Simulation summary

r²SCAN predicts that orthorhombic CuGeAsSe (010) in #31 has a non-dissociative H2 adsorption energy with the r2SCAN functional of -0.07 eV. revTPSS gives Pd6Al5 in Immm an enthalpy of formation of -0.78 eV atom⁻¹. r²SCAN gives tetragonal PbBaP in #129 an enthalpy of formation of -0.85 eV atom⁻¹. r2SCAN+rVV10, with faces that a learned potential relaxed and DFT didn't predicts that orthorhombic InSbSe in #62 has a formation energy of a 5 nm nanoparticle from MLIP-relaxed slabs (no DFT relaxation) of -0.307 eV atom⁻¹. r²SCAN predicts that MnAl7Ti8N16 in P-1 has an enthalpy of formation of -1.52 eV atom⁻¹. r²SCAN predicts that tetragonal Fe2LaGe2 (104) in #139 has a surface energy γ of 1.19 J/m². r²SCAN predicts that a neutral sulfur vacancy defect (VS) in monoclinic MgAg2SiSe3S in #7 (S-rich conditions) has an E_f of 2.70 eV. r²SCAN gives trigonal ZrGa5La3O14 (02-21) in #150 a surface energy γ of 1.22 J/m². r²SCAN predicts that tetragonal FeTa4Si (211) in #124 (remark: on (211), O next to Ta, H to Fe and Ta) has a r²SCAN co-adsorption energy of adjacent H2O fragments of -2.89 eV. r2SCAN+rVV10 predicts that orthorhombic GaAgP2Se6 in #61 has a G of 11 GPa and a Young's modulus (Y) of 29 GPa. r2SCAN+rVV10 gives rhombohedral GaInSeS in #160 a bulk elastic modulus of 32 GPa. HSE gives trigonal Fe2MgO6 in #162 a calculated minimum direct band gap of 2.06 eV. r2SCAN+rVV10 gives hexagonal Ga2CaP2 in #194 an enthalpy of formation of -0.81 eV atom⁻¹. r2SCAN+rVV10 gives ErTl7 in P4/mmm a theoretical density of 12.15 g/cc, an E_hull (compound itself excluded from the hull) of 56 meV per atom and a N(E_F) of 0.45 per eV per atom. r²SCAN gives tetragonal SnSc2O2 (102) in #139 a WF of 3.13 eV. r²SCAN gives monoclinic Al8Mg9Ca3Si12O48 in #5 a G of 96 GPa and a Young's modulus (Y) of 243 GPa. r²SCAN gives orthorhombic Co2MoTa3 in #42 a net magnetization of 0.00 Bohr magnetons per atom. r²SCAN predicts that orthorhombic AlTaGe in #43 has a bulk elastic modulus of 159 GPa. r2SCAN+rVV10 gives BiScTe3 in R3m a CBM effective mass of 1.15 m_e. HSE predicts that cubic beryllium oxide in #225 has an enthalpy of formation of -2.37 eV atom⁻¹. Experiment gives BeO (bromellite, P63mc) a formation enthalpy of -609.4 kJ/mol, or -3.158 eV/atom (298.15 K). r²SCAN predicts that orthorhombic NiPrSi2 in #63 has a bulk elastic modulus of 120 GPa. r2SCAN+U gives triclinic FeLi3HP2O8 in #2 a net magnetization of 0.00 Bohr magnetons per atom. r²SCAN predicts that monoclinic Zr3Th2Ge4 in #14 has a net magnetization of 0.00 Bohr magnetons per atom. r²SCAN gives monoclinic AuAgSe in #12 a net magnetization of 0.00 Bohr magnetons per atom. r²SCAN gives tetragonal CuPtMg4 in #97 an enthalpy of formation of -0.43 eV atom⁻¹. HSE predicts that cubic neodymium zirconate in #227 (remark: 4f levels left out) has a calculated minimum direct band gap of 5.14 eV and a bandgap calculated with spin–orbit coupling (SOC) of 5.09 eV. r²SCAN predicts that hydrogen in an interstitial position (H(i)) in cubic Bi6Sr4O19 in #197 (remark: may include the filling of a band) has a single-atom hydrogen binding energy in the host of 1.69 eV. HSE predicts that beta-strontium orthosilicate in #14 has a calculated minimum direct band gap of 6.35 eV, a theoretical density of 4.51 g/cc and an E_hull (compound itself excluded from the hull) of -51 meV per atom. Experiment gives Sr2SiO4 (phase not stated) a density of 4.5 g/cm³. r²SCAN predicts that monoclinic Ni5Mn24 (001) in #5 has a surface energy γ of 1.46 J/m². r2SCAN+rVV10 gives orthorhombic SrSbO2Cl in #63 a theoretical density of 4.99 g/cc, an E_hull (compound itself excluded from the hull) of -63 meV per atom and a cohesive energy (E_coh) of 4.74 eV atom⁻¹. HSE gives triclinic Nb6Sr14O29 in #1 a calculated minimum direct band gap of 5.14 eV, a bandgap calculated with spin–orbit coupling (SOC) of 5.07 eV, a theoretical density of 4.88 g/cc and an E_hull (compound itself excluded from the hull) of 41 meV per atom. HSE gives triclinic Mn4MgO8 in #2 an enthalpy of formation of -1.91 eV atom⁻¹.